DFT results

With HSE06@PBE, we obtain for a N(O) center (4-fold site) in Na4SeSO8 (space group F222, #22) (site fraction 1/16) a calculated HOMO-LUMO energy gap ΔEHL of 2.716 eV, a net spin magnetisation per cell of 1 μ_B and a highest spin magnetic moment among all atomic sites of 0.285 μ_B. Calculations on a (100) slab of MoWTa (space group Fmm2, #42) (8.0-Å-thick slab) with DFT-PBEsol (remark: doubtful: it includes the strain energy of another functional's geometry) yield an E_surf of 3.8 J m⁻².